DFT results

Compound, Symmetry, Case, Theory, Remark, κL at 200 K [W/m-K], κL at 400 K [W/m-K], κL at 600 K [W/m-K]
4H-SiC, -, "O_i center, 4H polytype, -2 charge state, defect concentration 1×10²⁰ cm⁻³, free-carrier scattering neglected, directionally averaged", r2SCAN + T-matrix and Boltzmann transport, this method missed its lab check on dopants that give free carriers; the defect's scattering is probably a little low, 476, 186, 120
ZnInGaO4, "R3m, no. 160", "As_In center, modeled as ordered, 1 x 10^20 defects per cm^3 of charge +2, ignoring phonon scattering by free carriers, mean over all directions", PBEsol (partly with r2SCAN force constants) + T-matrix and Boltzmann transport, "the same calculation in r2SCAN missed its lab check on dopants that give free carriers; the defect's scattering is probably a little low; the real, disordered material conducts heat much less well", 32.8, 14.5, 9.30
diamond-cubic Ge, Fd-3m, "Pd on Ge's site, neutral, 1e20 defects/cm³", PBEsol (partly with r2SCAN force constants) + T-matrix and Boltzmann transport, "the same calculation in r2SCAN missed its lab check; the change in the bonds probably reaches beyond the atoms calculated; rough, as its electronic state depends on the k-points; the host's gap nearly or wholly closes in this functional; rough, as an atom is too loosely held to be harmonic; the force constants are rough", 17.9, 12.5, 9.57
2H-AlN, -, "As_Al center, defect charge q = 0, n_def = 1 × 10^20 cm^-3, orientation-averaged", HSE06 (partly with r2SCAN force constants) + T-matrix and Boltzmann transport, the same calculation in r2SCAN missed its lab check, 163, 95.6, 70.6